compound; space group; method; remark; ΔE_mix vs. Pmm2 Pb2MgGeS4 and Pmm2 Pb2MgGeSe4 [meV atom⁻¹]
Pb4Mg2Ge2SeS7; Fmm2; GGA-PBEsol; doubtful: the cell and its end members may not have kept one structure; 2.440